r2SCAN predicts that an In atom (neighbours O at 2.10, 2.12, 2.15, 2.16, 2.23 and 2.56 Å; nearest metal Ga at 3.09 Å; 2.56 Å from the defect) at interstitial H (charge +1; as a hydroxyl; nearest metals Zn at 2.5 Å, In at 2.6 Å, Zn at 2.6 Å, In at 2.8 Å and In at 3.0 Å) in low-density a-InGaZnO$_4$ (ρ = 4.75 g/cm³) (remark: such values missed their lab check, which had only other elements; a learned potential made the glass) has an indium-115 quadrupolar coupling C_Q of -188 MHz and an asymmetry parameter η of the electric field gradient tensor of 0.37.